Calculated properties

| Compound | Space group | System | Theory | Remark | Result |
|---|---|---|---|---|---|
| rock-salt HfN | Fm-3m | (001) surface, 11.2 Å film | BLYP | - | density of states within about 0.2 eV of the Fermi level 0.318 states/eV per atom |
| SrAl<sub>2</sub>Si<sub>2</sub> (10-11) | P-3m1, No. 164 | 9.8-Å-thick slab | PBE | doubtful | density of states within about 0.2 eV of the Fermi level 0.091 states/eV per atom |
| Al<sub>2</sub>Cu (010) | Cmcm, No. 63 | 5.8-Å-thick slab | PBEsol | - | density of states within about 0.2 eV of the Fermi level 0.469 states/eV per atom |
| Sn<sub>3</sub>Ge<sub>3</sub>H<sub>2</sub> | - | two-dimensional structure | PBEsol | - | density of states within about 0.2 eV of the Fermi level 0.049 states/eV per atom |
| B11 ZrAg (001) | - | 13.1-Å-thick slab | r²SCAN | - | density of states within about 0.2 eV of the Fermi level 0.968 states/eV per atom |
| BaSrCa<sub>8</sub> (110) | P4/m, No. 83 | 6.2-Å-thick slab | LDA | doubtful | density of states within about 0.2 eV of the Fermi level 0.807 states/eV per atom |
| NbRu<sub>2</sub>Al (110) | P4/mmm, No. 123 | 6.6-Å-thick slab | PBEsol | - | density of states within about 0.2 eV of the Fermi level 0.789 states/eV per atom |
| Rh<sub>2</sub>P (111) | Fm-3m, No. 225 | 12.7-Å-thick slab | PBE | - | density of states within about 0.2 eV of the Fermi level 0.462 states/eV per atom |
| TiVC<sub>2</sub> | R-3m, No. 166 | - | PBE | - | density of states within about 0.2 eV of the Fermi level 0.424 states/eV per atom; mean Fermi velocity 4.044 10⁵ m/s |
| VSnSe4 | P2/m | - | PBE+D3(BJ) | - | density of states within about 0.2 eV of the Fermi level 0.562 states/eV per atom; spin polarisation near the Fermi level 49.14 %; largest spin moment on one atom 0.897 μB |
| Cu<sub>2</sub>CoO<sub>3</sub> (100) | Pmmn, No. 59 | 7.6-Å-thick slab | PBE | not the ground state | density of states within about 0.2 eV of the Fermi level 0.737 states/eV per atom; spin polarisation near the Fermi level -19.18 %; largest spin moment on one atom 2.185 μB |
| Ti<sub>3</sub>CrN<sub>4</sub> (010) | C2/m, No. 12 | 7.4-Å-thick slab | r²SCAN | - | density of states within about 0.2 eV of the Fermi level 0.331 states/eV per atom; spin polarisation near the Fermi level -12.72 %; largest spin moment on one atom 2.129 μB |
| TiC | P6<sub>3</sub>/mmc, No. 194 | - | LDA | - | density of states within about 0.2 eV of the Fermi level 0.122 states/eV per atom |
| zinc-blende FeN | F-43m, No. 216 | - | r²SCAN | - | density of states within about 0.2 eV of the Fermi level 0.557 states/eV per atom; mean Fermi velocity 4.029 10⁵ m/s |
| Co | - | (110) surface slab, roughly 8 angstroms thick | r²SCAN | - | density of states within about 0.2 eV of the Fermi level 0.937 states/eV per atom; spin polarisation near the Fermi level -64.53 %; largest spin moment on one atom 2.054 μB |
| GeSi<sub>4</sub>C | P3m1, No. 156 | - | r²SCAN | - | density of states within about 0.2 eV of the Fermi level 0.123 states/eV per atom |
| IrTe2 | C2/m | (100) surface, 10.0 Å film | r²SCAN | - | density of states within about 0.2 eV of the Fermi level 0.443 states/eV per atom |
| NbWS<sub>4</sub> | Pm, No. 6 | - | LDA+SOC | - | density of states within about 0.2 eV of the Fermi level 0.445 states/eV per atom |
| RhGe (001) | Pnma, No. 62 | 12.9-Å-thick slab | PBE | - | density of states within about 0.2 eV of the Fermi level 0.434 states/eV per atom |
| beta-tin-type InSb | I-4m2 | (100) surface, 8.7 Å film | LDA | - | density of states within about 0.2 eV of the Fermi level 0.394 states/eV per atom |
| VSnH (11-20) | P-6m2, No. 187 | 4.9-Å-thick slab | revPBE | - | density of states within about 0.2 eV of the Fermi level 0.675 states/eV per atom |
| ScVSi4 | F222 | (110) surface, 6.3 Å film | PBE | - | density of states within about 0.2 eV of the Fermi level 0.487 states/eV per atom |
| L12 PdCu<sub>3</sub> (111) | Pm-3m, No. 221 | 8.4-Å-thick slab | PBEsol | doubtful | density of states within about 0.2 eV of the Fermi level 0.341 states/eV per atom |
| tetragonal BaFe<sub>2</sub>As<sub>2</sub> (101) | I4/mmm, No. 139 | 11.4-Å-thick slab | PBEsol | doubtful | density of states within about 0.2 eV of the Fermi level 1.242 states/eV per atom |
| VN | P63mc | - | BLYP | - | density of states within about 0.2 eV of the Fermi level 0.615 states/eV per atom; mean Fermi velocity 2.095 10⁵ m/s |
| MnP-type NiSi | Pnma | (110) surface, 8.4 Å film | r²SCAN+rVV10 | - | density of states within about 0.2 eV of the Fermi level 0.352 states/eV per atom |
| Nb3V | Pmma | - | PBE | - | density of states within about 0.2 eV of the Fermi level 1.422 states/eV per atom |
| MnP-type MoAs | Pnma | (010) surface, 10.1 Å film | PBE | - | density of states within about 0.2 eV of the Fermi level 0.731 states/eV per atom |
| MgIn<sub>2</sub> | - | (010) surface slab, ~9 Å slab cut parallel to {001} of the tetragonal parent structure, with Cd occupying the outermost In sites | PBEsol | - | density of states within about 0.2 eV of the Fermi level 0.603 states/eV per atom |
| hcp Y | P63/mmc | - | PBEsol | - | density of states within about 0.2 eV of the Fermi level 1.939 states/eV per atom |
| rhombohedral Bi (10-11) | - | 15.1-Å-thick slab | r²SCAN+D3(BJ)-ATM | doubtful | density of states within about 0.2 eV of the Fermi level 0.197 states/eV per atom |
| LaPd2Sb2 | P4/nmm | - | LDA | - | density of states within about 0.2 eV of the Fermi level 0.355 states/eV per atom |